## ordered BaSe0.25Te0.75 (space group Cmmm)
DFT-PBEsol results
remark: doubtful
effective mass of electrons: 0.36 m_0

## Au2TiSe3 (space group Imm2)
mTASK results
remark: doubtful
effective mass of electrons: 2.65 m_0

## NaSrBi (space group F-43m)
PBEsol+D3 results
effective mass of electrons: 0.12 m_0

## CuIrS2 (space group P21/m)
DFT-r2SCAN results
remark: doubtful
effective mass of electrons: 0.37 m_0

## Na2CuPS4 (space group I-4)
DFT (LDA) results
remark: doubtful
effective mass of electrons: 1.33 m_0

## Hg2Zn2Se3Te (space group R3m)
DFT-HSE06 results
effective mass of electrons: 0.06 m_0

## SbInO3 (space group Pnma)
DFT-r2SCAN results
effective mass of electrons: 0.71 m_0

## RbAcS2 (space group P63/mmc)
optB86b-vdW results
effective mass of electrons: 0.63 m_0

## SrAg2Se2 (space group P-3m1)
DFT-r2SCAN results
effective mass of electrons: 0.13 m_0

## InAl4As4Sb (space group Imm2)
DFT-PBEsol results
effective mass of electrons: 0.11 m_0

## SrSiAs2 (space group I-42d)
DFT-PBEsol results
effective mass of electrons: 0.38 m_0

## AuCuGa2O4 (space group P-6m2)
DFT-PBEsol results
remark: doubtful: the gap is so narrow that the bands may be inverted
effective mass of electrons: 0.43 m_0

## Pb2CdSSe2 (space group P-3m1)
DFT-HSE06 results
effective mass of electrons: 0.17 m_0

## Cd3Mg5S6Se2 (space group P3m1)
DFT-HSE06 results
effective mass of electrons: 0.26 m_0

## BiGaO3 (space group Cm)
rev-vdW-DF2 results
effective mass of electrons: 0.37 m_0

## In2Ga5P4As3 (space group Cm)
DFT-PBEsol results
effective mass of electrons: 0.05 m_0